Computed values

MACE-MPA-0 (machine-learned potential) run on Pb2ZrSnO6 (space group P4/mmm) finished: polycrystalline shear modulus in the Voigt-Reuss-Hill approximation = 74.33 GPa, modulus of elasticity (Hill average) = 192.1 GPa, C11 = 252.8 GPa, C12 = 121.9 GPa, C13 = 92.82 GPa, C33 = 267.5 GPa
GFN1-xTB (tight binding) run on W3ZrSe8 (space group P-6m2, #187) finished: polycrystalline shear modulus in the Voigt-Reuss-Hill approximation = 27.24 GPa, modulus of elasticity (Hill average) = 69.47 GPa, C11 = 148.9 GPa, C12 = 38.30 GPa, C13 = 13.52 GPa, C33 = 72.29 GPa
PET-OMat-S+D3(BJ) (machine-learned potential) run on SnZr3SSe7 (space group P3m1, #156) finished: polycrystalline shear modulus in the Voigt-Reuss-Hill approximation = 24.36 GPa, modulus of elasticity (Hill average) = 60.34 GPa, C11 = 107.7 GPa, C12 = 25.91 GPa, C13 = 14.06 GPa, C33 = 50.11 GPa
PET-MAD-S 1.6 (machine-learned potential) run on Ta3Ti2V2C7 (space group R-3m, #166) finished: polycrystalline shear modulus in the Voigt-Reuss-Hill approximation = 160.1 GPa, modulus of elasticity (Hill average) = 391.3 GPa, C11 = 442.2 GPa, C12 = 116.7 GPa, C13 = 154.7 GPa, C33 = 376.2 GPa
PET-OMat-S (machine-learned potential) run on Cu5S2Se2Te (space group R3m, #160) finished: polycrystalline shear modulus in the Voigt-Reuss-Hill approximation = 9.58 GPa, modulus of elasticity (Hill average) = 27.53 GPa, C11 = 81.55 GPa, C12 = 67.63 GPa, C13 = 61.70 GPa, C33 = 102.5 GPa
PET-MAD-S 1.6 (machine-learned potential) run on AgZn2InSe4 (space group Pm, #6) finished: polycrystalline shear modulus in the Voigt-Reuss-Hill approximation = 18.35 GPa, modulus of elasticity (Hill average) = 49.24 GPa
SevenNet-l3i5 (machine-learned potential) run on MgHg2ZnSe4 (space group C2, #5) finished: polycrystalline shear modulus in the Voigt-Reuss-Hill approximation = 15.28 GPa, modulus of elasticity (Hill average) = 41.15 GPa, maximum zone-centre phonon frequency ω_max of the modelled cell = 274.5 cm-1, energy relative to the Pmm2 ordering = 5.673 meV per atom, isotropic Poisson ratio (VRH) = 0.346, vL (polycrystal) = 3.300 km/s
PET-OMAD-S (machine-learned potential) run on NbV4Mo (space group F-43m, #216) finished: polycrystalline shear modulus in the Voigt-Reuss-Hill approximation = 48.68 GPa, modulus of elasticity (Hill average) = 134.4 GPa, C11 = 262.3 GPa, C12 = 150.4 GPa, C44 = 44.35 GPa
MACE-MPA-0 (machine-learned potential) run on Mn3Co6Ga2Sn (space group P-3m1, #164) finished: polycrystalline shear modulus in the Voigt-Reuss-Hill approximation = 83.19 GPa, modulus of elasticity (Hill average) = 214.0 GPa, C11 = 316.0 GPa, C12 = 106.7 GPa, C13 = 77.77 GPa, C33 = 344.3 GPa
MACE-MPA-0 (machine-learned potential) run on Ba2AlTaO6 (space group Fm-3m), started as R-3 finished: polycrystalline shear modulus in the Voigt-Reuss-Hill approximation = 93.41 GPa, modulus of elasticity (Hill average) = 234.6 GPa, C11 = 240.8 GPa, C12 = 119.7 GPa, C44 = 125.0 GPa, E − E(Fm-3m) = 0.00 meV per atom
SevenNet-l3i5 (machine-learned potential) run on anti-Ruddlesden-Popper Sr4Sb2O finished: polycrystalline shear modulus in the Voigt-Reuss-Hill approximation = 18.42 GPa, modulus of elasticity (Hill average) = 47.51 GPa, C11 = 65.35 GPa, C12 = 26.48 GPa, C13 = 23.76 GPa, C33 = 60.44 GPa
SevenNet-l3i5 (machine-learned potential) run on Sc5Al2N7 (space group C2/m, #12) finished: polycrystalline shear modulus in the Voigt-Reuss-Hill approximation = 135.2 GPa, modulus of elasticity (Hill average) = 331.9 GPa
r²SCAN+D4 run on In2GaAsSb2 (space group P3m1, #156) (remark: doubtful) finished: polycrystalline shear modulus in the Voigt-Reuss-Hill approximation = 25.22 GPa, modulus of elasticity (Hill average) = 65.10 GPa, C11 = 87.13 GPa, C12 = 38.76 GPa, C13 = 28.22 GPa, C33 = 102.5 GPa
r²SCAN run on GaSc2AlN4 (space group P2/m) finished: polycrystalline shear modulus in the Voigt-Reuss-Hill approximation = 139.2 GPa, modulus of elasticity (Hill average) = 348.1 GPa, isotropic Poisson ratio (VRH) = 0.250, vL (polycrystal) = 9.176 km/s, S-wave velocity of the polycrystalline material = 5.297 km/s
SevenNet-l3i5+D3(BJ) (machine-learned potential) run on Mg3Zn2O5 (space group R-3m) finished: polycrystalline shear modulus in the Voigt-Reuss-Hill approximation = 86.09 GPa, modulus of elasticity (Hill average) = 219.2 GPa, C11 = 286.1 GPa, C12 = 99.78 GPa, C13 = 95.62 GPa, C33 = 293.5 GPa
PET-OMat-S (machine-learned potential) run on Mg4SSe2Te (space group Pm) finished: polycrystalline shear modulus in the Voigt-Reuss-Hill approximation = 15.44 GPa, modulus of elasticity (Hill average) = 41.41 GPa, isotropic Poisson ratio (VRH) = 0.341, vL (polycrystal) = 4.527 km/s, S-wave velocity of the polycrystalline material = 2.224 km/s, elastic-constant Debye temperature TD = 246.1 K